Simulation summary

r2SCAN meta-GGA run on CaAu6Zn2 (P6/mmm) finished: EFG V_zz (Au) = -22.8 ×10²¹ V/m², EFG asymmetry parameter η at the Au site = 0.25
r2SCAN meta-GGA run on 4H-SiC channel with an a-Al0.7Y0.3O1.5 dielectric (remark: a learned potential made the glass) finished: density of the dielectric = 3.710 g/cm^3, gate dielectric optical permittivity ε_opt = 3.046
r²SCAN + spin-orbit coupling run on FeRh5Ga2 (I4/mmm) finished: magnetocrystalline anisotropy energy per unit volume = 1.13 MJ/m³, magnetocrystalline anisotropy energy = 0.76 meV per magnetic atom, μ₀H_K = 5.7 T, magnetic hardness parameter = 2.38, upper limit of the energy product = 50 kJ/m³
r2SCAN meta-GGA run on Y4CoPt3 (Pmm2) finished: EFG V_zz (Co) = 1.05 ×10²¹ V/m², EFG asymmetry parameter η at the Co site = 0.24, Co quadrupolar coupling constant C_Q (absolute value) = 10.7 MHz, highest Co NQR frequency = 2.28 MHz
r2SCAN meta-GGA run on Ta6Mo3Ir (P21/m) finished: EFG V_zz (Ir) = -10.0 ×10²¹ V/m², EFG asymmetry parameter η at the Ir site = 0.09, Ir quadrupolar coupling constant C_Q (absolute value) = 198 MHz, highest Ir NQR frequency = 99.1 MHz
r²SCAN+rVV10 run on CoAuTe4 (P2/m), 197Au Mössbauer effect finished: Mössbauer quadrupole splitting of gold = 2.67 mm/s, EFG V_zz (Au) = 24.7 ×10²¹ V/m², EFG asymmetry parameter η at the Au site = 0.32
r2SCAN meta-GGA run on La2Au2Ge3 (Cmcm) finished: EFG V_zz (Au) = -9.11 ×10²¹ V/m², EFG asymmetry parameter η at the Au site = 0.88, Au quadrupolar coupling constant C_Q (absolute value) = 120 MHz, highest Au NQR frequency = 67.5 MHz
r²SCAN+rVV10 run on RbYGeSe3 (P21/m), neutral V_{Y} defect, at the Y-rich extreme finished: formation energy without structural relaxation = 8.94 eV